Within PBEsol, YNbO4 (P2/c) is found to have an orientationally averaged effective hole mass (harmonic average) of 1.721 m0, an arithmetic mean of the Voigt and Reuss shear moduli of 69.53 GPa, a polycrystalline Young's modulus (Hill) of 182.3 GPa, a Poisson's ratio (Voigt–Reuss–Hill average) of 0.311 and a longitudinal wave speed cL in a polycrystal of 6.694 km/s.

Within PBEsol, In2AlGa2P4As (Cm) is found to have an orientationally averaged effective hole mass (harmonic average) of 0.330 m0 and an energy of mixing ΔE_mix (reference states: In₂Al₃P₄As and In₂Ga₃P₄As, both in space group Imm2) of -0.994 meV atom⁻¹.

orthorhombic ordered Ba₀.₅Sr₀.₅PbO₂ (No. 65) was studied in HSE06 (remark: doubtful), where its orientationally averaged effective hole mass (harmonic average) equals 0.183 m0.

W3S4Te2 (Cm) was studied in r2SCAN+D3(BJ), where its orientationally averaged effective hole mass (harmonic average) equals 0.829 m0.

Within PBEsol, hexagonal In₃P₂As (No. 186) (remark: doubtful: the gap is so narrow that the bands may be inverted) is found to have an orientationally averaged effective hole mass (harmonic average) of 0.059 m0.

Within PBEsol, Sn4MgZnO6 (Pm) is found to have an orientationally averaged effective hole mass (harmonic average) of 0.459 m0, a median energy of optical excitations of 3.234 eV and an energy of mixing ΔE_mix (reference states: Sn₂ZnO₃ and Sn₂MgO₃, both in space group Pmn21) of 0.904 meV atom⁻¹.

Within PBEsol, triclinic ordered BeAl₀.₅Ga₀.₅SiN₃ (No. 1) is found to have an orientationally averaged effective hole mass (harmonic average) of 0.820 m0, an arithmetic mean of the Voigt and Reuss shear moduli of 145.4 GPa, a polycrystalline Young's modulus (Hill) of 355.8 GPa, a maximum phonon frequency at Γ (simulation cell) of 860.3 cm^-1, an energy of mixing ΔE_mix (reference states: BeAlSiN₃ and BeGaSiN₃, both in space group Cc) of 1.019 meV atom⁻¹ and a Poisson's ratio (Voigt–Reuss–Hill average) of 0.224.

Within mTASK, trigonal ordered NaNbSe₁.₅S₀.₅ (No. 156) (remark: doubtful) is found to have an orientationally averaged effective hole mass (harmonic average) of 0.724 m0.